{"formula": "BaGeN2", "sg": "I-42d", "xc": "r2SCAN shifted to the HSE06 gap", "n∞": 2.34, "clamped-ion dielectric permittivity ε(∞)": 5.45, "index of refraction at 589 nm": 2.42, "long-wavelength refractive-index anisotropy": 0.113, "birefringence Δn at 589 nm": 0.124, "Abbe number (νd)": 21}
{"formula": "Cs2Sr3I8", "sg": "C2/m", "xc": "r2SCAN+rVV10 shifted to the HSE06 gap", "n∞": 1.75, "clamped-ion dielectric permittivity ε(∞)": 3.05, "index of refraction at 589 nm": 1.79, "long-wavelength refractive-index anisotropy": 0.004, "birefringence Δn at 589 nm": 0.004, "Abbe number (νd)": 26}
{"formula": "PbCdMn2Br8", "sg": "P2/m", "xc": "r2SCAN+U+rVV10 shifted to the HSE06 gap", "n∞": 2.08, "clamped-ion dielectric permittivity ε(∞)": 4.33, "index of refraction at 589 nm": 2.16, "long-wavelength refractive-index anisotropy": 0.021, "birefringence Δn at 589 nm": 0.013, "Abbe number (νd)": 18}
{"formula": "AgCoTeO6", "sg": "Cc", "xc": "r2SCAN+U shifted to the HSE06 gap", "n∞": 2.83, "clamped-ion dielectric permittivity ε(∞)": 8.00, "index of refraction at 589 nm": 3.43, "long-wavelength refractive-index anisotropy": 0.431, "birefringence Δn at 589 nm": 0.972, "direct absorption onset at α = 1 μm⁻¹ [eV]": 1.74}
{"formula": "O3-sodium chromite", "xc": "r2SCAN+U shifted to the HSE06 gap", "n∞": 1.94, "clamped-ion dielectric permittivity ε(∞)": 3.76, "index of refraction at 589 nm": 1.98, "long-wavelength refractive-index anisotropy": 0.150, "birefringence Δn at 589 nm": 0.165, "Abbe number (νd)": 34}
{"formula": "C22H16Cd2N6O8", "sg": "P-1", "xc": "r2SCAN+rVV10 shifted to the HSE06 gap", "n∞": 1.80, "clamped-ion dielectric permittivity ε(∞)": 3.24, "index of refraction at 589 nm": 1.87, "long-wavelength refractive-index anisotropy": 0.345, "birefringence Δn at 589 nm": 0.428, "Abbe number (νd)": 11}
{"formula": "C5H13ClN2O2S", "sg": "P21/m", "xc": "r2SCAN+rVV10 shifted to the HSE06 gap", "n∞": 1.64, "clamped-ion dielectric permittivity ε(∞)": 2.68, "index of refraction at 589 nm": 1.65, "long-wavelength refractive-index anisotropy": 0.021, "birefringence Δn at 589 nm": 0.022, "Abbe number (νd)": 63}
{"formula": "Rb4KNaBi2", "sg": "P-6m2", "xc": "r2SCAN+rVV10 shifted to the HSE06 gap", "n∞": 2.82, "clamped-ion dielectric permittivity ε(∞)": 7.97, "index of refraction at 589 nm": 3.23, "long-wavelength refractive-index anisotropy": 0.016, "birefringence Δn at 589 nm": 0.306, "direct absorption onset at α = 1 μm⁻¹ [eV]": 0.61}